compound & space group & theory & calculated E$_{g}$^dir [eV] \\
\hline
Ag$_{2}$CdGeTe$_{2}$Se$_{2}$ & C2 & PBE0 & 1.351 \\